[r2SCAN] YSc4Pt5 (P4/mmm): absorption cross section per unit volume of a small sphere in water from 400 to 700 nm = 32 μm²/μm³, absorption cross section per unit volume of a small sphere in water from 700 to 1350 nm = 4.9 μm²/μm³
[r2SCAN] La2CuAu (Pmc21): absorption cross section per unit volume of a small sphere in water from 400 to 700 nm = 26 μm²/μm³, absorption cross section per unit volume of a small sphere in water from 700 to 1350 nm = 4.6 μm²/μm³
[r2SCAN] CaPd4Ge2 (P42/mnm): absorption cross section per unit volume of a small sphere in water from 400 to 700 nm = 22 μm²/μm³, absorption cross section per unit volume of a small sphere in water from 700 to 1350 nm = 4.8 μm²/μm³
[r2SCAN] SmRe4Si2 (P42/mnm): absorption cross section per unit volume of a small sphere in water from 400 to 700 nm = 8.2 μm²/μm³, absorption cross section per unit volume of a small sphere in water from 700 to 1350 nm = 4.7 μm²/μm³